Computed values

Task: estimate the PBEsol result for a neutral As vacancy (site 2 of 2) in Ti2As (P31m) (54-atom cell, As-rich).
Answer: E_form 3.32 eV

Task: estimate the HSE06 result for a V_Al (q = 0) center (next to 2 Al, 2 Cu, 4 Pt and 2 Ti) in TiPt2CuAl2 (P2/m, no. 10) (36-atom cell, from the pure elements) (remark: doubtful: it includes the strain energy of another functional's geometry).
Answer: E_form 2.39 eV